Computed values

monoclinic hafnium oxide, nitrogen incorporated on the oxygen sublattice paired with tantalum incorporated on the hafnium sublattice, on O bonded to 4 Hf at 2.20 Å on average, magnetization 0 μB per cell at charge 0 and 1 μB per cell at charge -1 by DFT-HSE06 (remark: the host also self-traps holes; such energies were too low in their lab check) → Eem^vert (h⁺ capture, initial q = -1) 4.20 eV